First-principles data

Crystal; Space group; Case; Method; Result
BaAl2AgSi; I4mm; -; LDA (VWN); density of electronic states g(E) within roughly 0.2 eV on either side of the Fermi level 0.316 states/eV per atom
Ta3Cr; Immm; on the lattice of V3Cr; r²SCAN; "density of electronic states g(E) within roughly 0.2 eV on either side of the Fermi level 0.700 states/eV per atom; Fermi-surface average of vF 5.675 10⁵ m/s"
orthorhombic Sn3PbSi2; Imm2; +3.6% equibiaxial strain in (100); BEEF-vdW; "density of electronic states g(E) within roughly 0.2 eV on either side of the Fermi level 0.193 states/eV per atom; strain energy Es 15.06 meV per atom; average in-plane stress (σxx + σyy)/2 (tensile > 0) 1.909 GPa"
hexagonal Sn2S; P63/mmc; -; HSE; density of electronic states g(E) within roughly 0.2 eV on either side of the Fermi level 0.280 states/eV per atom
orthorhombic Ti3Ru4Al; Pmmm; -; WC; density of electronic states g(E) within roughly 0.2 eV on either side of the Fermi level 0.371 states/eV per atom
tetragonal ordered Hf0.25Zr0.75C; I4/mmm; -; HSE; density of electronic states g(E) within roughly 0.2 eV on either side of the Fermi level 0.085 states/eV per atom
tetragonal Sc2CoAg; P4/mmm; -; HSE; "density of electronic states g(E) within roughly 0.2 eV on either side of the Fermi level 0.467 states/eV per atom; spin polarization near EF 20.20 %; largest on-site spin moment 1.774 μ_B"
Hf6TeSe3; Amm2; +0.5% biaxial strain in the (001) plane; rVV10; "density of electronic states g(E) within roughly 0.2 eV on either side of the Fermi level 0.388 states/eV per atom; strain energy Es 0.827 meV per atom; average in-plane stress (σxx + σyy)/2 (tensile > 0) 1.099 GPa"
orthorhombic PtTe5; Cmmm; at a pressure of 3 GPa; HSE; density of electronic states g(E) within roughly 0.2 eV on either side of the Fermi level 0.237 states/eV per atom
L10 AuCu; -; ε_[001] = -0.8%, uniaxial; HSE; density of electronic states g(E) within roughly 0.2 eV on either side of the Fermi level 0.194 states/eV per atom
cubic CuO; F-43m; [110] axis strained by +2.4%, remaining dimensions unchanged; GGA-PBEsol; "density of electronic states g(E) within roughly 0.2 eV on either side of the Fermi level 1.194 states/eV per atom; Fermi-surface average of vF 2.756 10⁵ m/s; strain energy Es 3.925 meV per atom; σ_uniaxial (tensile > 0) 4.689 GPa"
hexagonal AgGeSb; P63mc; at the lattice parameters of NaGeSb; r²SCAN-L; density of electronic states g(E) within roughly 0.2 eV on either side of the Fermi level 0.283 states/eV per atom